Computed values

| Formula | Case | Functional | Remark | Nuclear quadrupole coupling constant C_Q of ⁶⁷Zn [MHz] |
|---|---|---|---|---|
| amorphous InGaZnO4 | Zn atom (bonded to 5 O; 3.40 Å from the defect) at interstitial H (charge -1; as H on metal; nearest metals Ga at 1.6 Å, Zn at 1.8 Å, Ga at 2.9 Å, In at 3.0 Å and Ga at 3.2 Å) | HSE06 on r2SCAN geometries | such values missed their lab check; a learned potential made the glass; usually not the lowest form at this charge; the sign means little, as η is near 1 | 15.9 |